Computed values

TiN(100)-supported In_5 cluster (bare support), most stable structure located, not reacted with the substrate by RPBE (remark: the same calculation in r2SCAN+rVV10 missed its lab check; a larger cell may hold a lower, longer shape) → island binding energy per atom with respect to well-separated adatoms (> 0 if bound) 0.53 eV, energy to remove one atom from the cluster as an isolated adatom 0.40 eV, energy released per atom on forming the adsorbed cluster from free gas-phase atoms (positive if exothermic) 1.65 eV, fragmentation energy into adsorbed clusters of 3 and 2 atoms 0.64 eV
a 2-atom Sb cluster on α-cristobalite SiO2(101) with 4.9 F per nm², lowest form found, unreacted with the surface by r2SCAN+rVV10 (remark: this method missed its lab check) → island binding energy per atom with respect to well-separated adatoms (> 0 if bound) 1.38 eV, energy to remove one atom from the cluster as an isolated adatom 2.76 eV, energy released per atom on forming the adsorbed cluster from free gas-phase atoms (positive if exothermic) 1.55 eV
indium cluster (n = 3) on a monolayer MoS2 support, most stable structure located, not reacted with the substrate by r2SCAN+rVV10 (remark: this method missed its lab check) → island binding energy per atom with respect to well-separated adatoms (> 0 if bound) 0.24 eV, energy to remove one atom from the cluster as an isolated adatom 0.54 eV, energy released per atom on forming the adsorbed cluster from free gas-phase atoms (positive if exothermic) 1.58 eV
Al6/H-Si(111), with one H on every top Si atom, most stable structure located, not reacted with the substrate by HSE06+D3(BJ)//r2SCAN+rVV10 (remark: the same calculation in r2SCAN+rVV10 missed its lab check; a larger cell may hold a lower, longer shape; rests on an intact structure that is metastable against reacting with the surface; the program warned about an electronic state; the heaped form may be barely stable, or a saddle) → island binding energy per atom with respect to well-separated adatoms (> 0 if bound) 1.11 eV